Within CHGNet 0.3.0+D3(BJ) (machine-learned potential), layered hexagonal MgMoN<sub>2</sub> (-0.5% uniaxial strain along [11-20]) is found to have an energy relative to the unstrained cell of 0.133 meV/atom and a uniaxial stress, positive in tension of -0.903 GPa.